{"compound": "Mg3In", "space_group": "P63/mmc", "method": "r2SCAN", "electronic density of states at the Fermi level N(E_F) [per eV per atom]": 0.43}
{"compound": "Y3CrAl3Ge2", "space_group": "P-62m", "method": "r2SCAN", "electronic density of states at the Fermi level N(E_F) [per eV per atom]": 0.21}
{"compound": "NaTe6", "space_group": "C2/c", "method": "r2SCAN+rVV10", "electronic density of states at the Fermi level N(E_F) [per eV per atom]": 0.13}
{"compound": "CaEu2MoO6", "space_group": "P21/c", "method": "r2SCAN", "electronic density of states at the Fermi level N(E_F) [per eV per atom]": 0.40}
{"compound": "La9In2Sn", "space_group": "P4/mmm", "method": "r2SCAN", "electronic density of states at the Fermi level N(E_F) [per eV per atom]": 1.12}
{"compound": "La2Zn", "space_group": "Pnma", "method": "r2SCAN", "electronic density of states at the Fermi level N(E_F) [per eV per atom]": 0.65}
{"compound": "Y2CuAuGe2", "space_group": "P3m1", "method": "r2SCAN", "electronic density of states at the Fermi level N(E_F) [per eV per atom]": 0.14}
{"compound": "Mg2PdAgAu4", "space_group": "P4/mmm", "method": "r2SCAN", "electronic density of states at the Fermi level N(E_F) [per eV per atom]": 0.30}
{"compound": "La2TiZnAs2O2", "space_group": "P-4m2", "method": "r2SCAN", "electronic density of states at the Fermi level N(E_F) [per eV per atom]": 0.48}
{"compound": "Mg2Rh12B7", "space_group": "P-6", "method": "r2SCAN", "electronic density of states at the Fermi level N(E_F) [per eV per atom]": 0.38}
{"compound": "NbNiAu", "space_group": "C2/m", "method": "r2SCAN", "electronic density of states at the Fermi level N(E_F) [per eV per atom]": 0.56}
{"compound": "Sc2Cr3Ge4", "space_group": "P21/c", "method": "r2SCAN", "electronic density of states at the Fermi level N(E_F) [per eV per atom]": 0.50}
{"compound": "Hf2V3Mo", "space_group": "R-3m", "method": "r2SCAN", "electronic density of states at the Fermi level N(E_F) [per eV per atom]": 1.30}
{"compound": "CaCuAu", "space_group": "P-6m2", "method": "r2SCAN", "electronic density of states at the Fermi level N(E_F) [per eV per atom]": 0.35}
{"compound": "Fe2CoRh", "space_group": "P4/mmm", "method": "r2SCAN", "electronic density of states at the Fermi level N(E_F) [per eV per atom]": 0.63}
{"compound": "ScZr3Sb2", "space_group": "I4mm", "method": "r2SCAN", "electronic density of states at the Fermi level N(E_F) [per eV per atom]": 0.92}